r²SCAN predicts that HfTiN2 [R-3m] (at 4 GPa) has a DOS near EF (about ±0.2 eV) of 0.382 states/eV per atom and an average band velocity magnitude at EF of 6.588 10⁵ m/s. PBEsol predicts that Pd2VTa5 [P-4m2] has a formation enthalpy of -0.1 eV atom⁻¹. PBEsol gives Cs2Sr2AsSb [P4mm] a formation enthalpy of -0.8 eV atom⁻¹. SevenNet-0 (machine-learned potential) gives GaYH4F2 [I4/mmm] an average volume per atom of 15 Å³/atom.